Calculated properties

Within r²SCAN+rVV10, Na<sub>2</sub>CN<sub>2</sub> in Fdd2 is found to have a net magnetic moment μ of 0.00 μ_B/atom.
Within r²SCAN, LuHfTaO<sub>6</sub> in Cm is found to have a net magnetic moment μ of 0.00 μ_B/atom.
Within r²SCAN+rVV10, NaAuTe4 in P21/c is found to have a net magnetic moment μ of 0.00 μ_B/atom.
Within PBE0, K<sub>3</sub>(CO<sub>3</sub>)F in R-3c is found to have a net magnetic moment μ of 0.00 μ_B/atom.
SrCaBiH in P4/nmm was studied in r²SCAN, where its net magnetic moment μ equals 0.00 μ_B/atom.
Within r²SCAN, NaBH<sub>4</sub> in P6<sub>3</sub>mc is found to have a net magnetic moment μ of 0.00 μ_B/atom.
Within r²SCAN+rVV10, Tl2HgSiTe4 in C222 is found to have a net magnetic moment μ of 0.00 μ_B/atom.
KAuF<sub>4</sub> in Pm-3m was studied in r²SCAN, where its net magnetic moment μ equals 0.00 μ_B/atom.
Within GGA-PBE, CdTe in P6422 is found to have a net magnetic moment μ of 0.00 μ_B/atom.
Within r²SCAN, Zr<sub>2</sub>TaAlB<sub>8</sub> in P6/mmm is found to have a net magnetic moment μ of 0.00 μ_B/atom.
Hf<sub>7</sub>O<sub>11</sub>N<sub>2</sub> in P1 was studied in r²SCAN+rVV10, where its net magnetic moment μ equals 0.00 μ_B/atom.
Within r²SCAN, Ba<sub>2</sub>La<sub>2</sub>As<sub>3</sub> in I2<sub>1</sub>3 is found to have a net magnetic moment μ of 0.12 μ_B/atom.
Within r²SCAN+U, LiCoAsO4 in Cmcm is found to have a net magnetic moment μ of 0.00 μ_B/atom.
Within r²SCAN+U, NiScO3 in C2/m is found to have a net magnetic moment μ of 0.00 μ_B/atom.
Within r²SCAN, Tc<sub>2</sub>NCl<sub>5</sub> in Cmcm (remark: the magnetic order is undecided) is found to have a net magnetic moment μ of 0.25 μ_B/atom.
HgIBr in P21 was studied in r²SCAN+D4, where its net magnetic moment μ equals 0.00 μ_B/atom.
Within GGA-PBEsol, La2AlGe2 in Immm is found to have a net magnetic moment μ of 0.00 μ_B/atom.
MnAsO<sub>4</sub> in C2/c was studied in r²SCAN+U+rVV10, where its net magnetic moment μ equals 0.67 μ_B/atom.
LuNi<sub>4</sub>Cu in P-6m2 was studied in GGA-PBE, where its net magnetic moment μ equals 0.10 μ_B/atom.
Within GGA-PBE, Pt<sub>5</sub>Al<sub>3</sub> in Pbam is found to have a net magnetic moment μ of 0.00 μ_B/atom.
Within r²SCAN, AgBS<sub>3</sub> in Pna2<sub>1</sub> is found to have a net magnetic moment μ of 0.00 μ_B/atom.
ScFe6P4 in P-6m2 was studied in r²SCAN, where its net magnetic moment μ equals 0.00 μ_B/atom.
Within r²SCAN+rVV10, HgPdS2 in Pnnm is found to have a net magnetic moment μ of 0.00 μ_B/atom.
Within BEEF-vdW, Heusler ScNi<sub>2</sub>Sn in Fm-3m is found to have a net magnetic moment μ of 0.00 μ_B/atom.